DFT results

zinc-blende CSn
functional: r²SCAN+rVV10
E_form: 0.71 eV atom⁻¹

Nb2O7Ti (No. 8)
functional: HSE06 hybrid DFT
E_form: -2.88 eV atom⁻¹

ordered GeTe0.25S0.75 (No. 2)
functional: r²SCAN+D4
E_form: -0.19 eV atom⁻¹

Cs16F15Te (No. 225)
functional: r2SCAN meta-GGA
E_form: -2.60 eV atom⁻¹